Computed values

Q: What does RPBE give for a single Cu adatom on Ru(0001) under 3% of biaxial tension (remark: not checked against measurements)?
A: The adatom migration barrier for hopping in the most favourable direction is 0.119 eV.

Q: What does GGA-PBEsol give for Cu adatom on Ru(2 ML)/Cu(111), pseudomorphic (remark: not checked against measurements; the adatom is partly embedded, or the surface buckles under it; probably depends on the cell's size; the added element's arrangement is assumed)?
A: The adatom migration barrier for hopping in the most favourable direction is 0.866 eV.

Q: What does RPBE give for an individual Cu atom on the (110) surface of Mo (remark: the same calculation in r2SCAN+rVV10 missed its lab check on barriers)?
A: The adatom migration barrier for hopping in the most favourable direction is 0.207 eV.

Task: estimate the r2SCAN+rVV10 result for one Ru adatom on the Co(0001) surface biaxially compressed by 1.5% (remark: not checked against measurements).
Answer: adatom migration barrier for hopping in the most favourable direction 0.054 eV

Task: estimate the RPBE result for a single iridium adatom on iridium (111) with gold on a quarter of the top-layer lattice sites (remark: not checked against measurements; the added element's arrangement is assumed).
Answer: adatom migration barrier for hopping in the most favourable direction 1.363 eV and activation energy for adatom exchange with a surface atom 1.171 eV

Task: estimate the r2SCAN+rVV10 result for an individual O atom on the (110) surface of W (remark: this method missed its lab check on barriers).
Answer: adatom migration barrier for hopping in the most favourable direction 0.589 eV

Q: What does RPBE give for an individual Ni atom on the (110) surface of Ta (remark: the same calculation in r2SCAN+rVV10 missed its lab check on barriers)?
A: The adatom migration barrier for hopping in the most favourable direction is 0.465 eV.

Task: estimate the r2SCAN+rVV10 result for an isolated Cr adatom on H-passivated Si(111) with one H per top-layer Si atom (remark: this method missed its lab check on barriers; may depend on the cell and k-mesh).
Answer: adatom migration barrier for hopping in the most favourable direction 0.188 eV